Computed values

Calculations on Ta4W3Mo4(110) surface (C2/m) (8.9 Å film) with PBEsol yield a near-Fermi-level density of states (DOS, window half-width ≈ 0.2 eV) of 0.785 states/eV per atom.